We ran DFT-r2SCAN on RhBaAsO6 in P312 and found that its rms displacement at 298 K (O, c) is 0.094 Å and its rms displacement at 298 K (O, perpendicular to c) is 0.089 Å.